Pd$_{4}$NiIn$_{5}$(110) surface [P4/mmm], 6.8 Å film / HSE06 hybrid DFT / calculated VBM–CBM gap 0.00 eV
Y$_{3}$Se$_{2}$S$_{2}$(001) surface [C2/m], 13.6 Å film / r2SCAN meta-GGA / electron work function 3.74 eV
AgCu$_{2}$AuSn$_{2}$ [C2/c], Hg$_{Ag}$, 1 in 6 / optPBE-vdW / electronic DOS in a window of about ±0.4 eV centered on the Fermi energy 0.332 states/eV per atom
NpH3 [P-3m1], Sr substituting for Np, 1 in 12 / PET-OMat-S (machine-learned potential) / ΔE$_{sub}$ -0.38 eV
hexagonal lithium cadmium borate, Ga$_{Cd}$, 1 in 6 / HSE06 hybrid DFT / ΔE$_{sub}$ 0.69 eV
CsRb$_{3}$Cd$_{2}$Sn$_{2}$ [Pm], neutral Va$_{Sn}$ (8-fold site), 32-atom cell / r2SCAN+D3(BJ)-ATM (remark: doubtful: the moment doesn't fit the electron count, so bands are partly filled on this k-mesh) / total spin moment m$_{s}$ of the cell 0.537 μB / largest on-site spin moment 0.035 μB
Zr$_{4}$IrPt(101) surface [P4/mcc], 8.4 Å film / r2SCAN meta-GGA / electron work function 3.63 eV
YbNiC$_{2}$ [Amm2] / DFT-LDA / electronic DOS in a window of about ±0.4 eV centered on the Fermi energy 3.440 states/eV per atom / spin polarization around the Fermi energy -5.47 % / largest on-site spin moment 0.055 μB
LaCuAlSi2 [I-4m2], (100) surface, 8.1 Å film / PET-OMat-S (machine-learned potential) / surface energy σ 0.98 J m-2
Mg$_{2}$Co$_{2}$Ge [P4/mbm] / r2SCAN meta-GGA / lattice parameter a 5.904 Å / lattice constant c 4.218 Å
Zr4AlN3 [P63/mmc], S substituting for N (site 1 of 2), 1 in 18 / DFT (PBEsol) / electronic DOS in a window of about ±0.4 eV centered on the Fermi energy 0.291 states/eV per atom
Ca2AgGaN [P21/m], (001) surface, 7.4 Å film / vdW-DF-C09 / electron work function 1.40 eV